A neutral tellurium monovacancy in Tl2ZnSiTe4 in I-42m (32-atom supercell, referenced to the pure elements) was studied in r2SCAN+SOC, where its formation energy equals 1.80 eV.
Zr2TiAl3 in P6_3/mmc was studied in PET-MAD-S 1.6 (machine-learned potential), where its lowest optical phonon at the zone centre (negative if imaginary) equals 106.8 cm⁻¹.
La6P5S (010) in C2/m (film 18.9 angstroms in thickness) was studied in HSE03 (remark: doubtful: it includes the strain energy of another functional's geometry), where its surface energy equals 1.40 J/m2.
Within r2SCAN+SOC, ZrAu2Ga in Fm-3m is found to have a formation energy of -0.49 eV/atom.
The (11-20) surface of AuPd2InSn2 in P-3m1 (4.6 Å film) was studied in PET-MAD-S 1.6 (machine-learned potential), where its surface energy equals 0.72 J/m2.
Au3Cu2 in R-3m was studied in BEEF-vdW, where its density of states within about 0.4 eV of the Fermi level equals 0.308 states/eV per atom.
Within r2SCAN+D3(BJ)-ATM, CaP4 (010) in P2_1/c (film 5.2 angstroms in thickness) is found to have a surface energy of 0.84 J/m2.
The (010) surface of Ag2CuAl4 in Imm2 (9.6 Å film) was studied in r2SCAN+D3(BJ), where its work function equals 4.39 eV.